Computed values

crystal; system; theory; remark; log10[uptake rate on Mo(110) / uptake rate on TiO2] at 250 °C; log10[uptake rate on Mo(110) / uptake rate on TiO2] at 400 °C; log10[uptake rate on Mo(110) / uptake rate on TiO2] at 550 °C
Mo(110) (clean) vs. a-TiO2 (4.1 OH nm⁻²); "initial uptake of MoO2Cl2 after the inhibitor pyridine (100 Pa; a full layer wherever it stays), p_precursor = 10 Pa"; transition-state theory on r2SCAN+rVV10 (no better than guessing on published processes); "this method missed its lab check on sticking probabilities; first steps on ideal surfaces, not a film's selectivity; one patch of a glass that a learned potential made; this approach missed its lab check on selectivity; uptake on Mo(110) is rough; uptake on TiO2 may be too high"; 0.0; 0.0; -0.2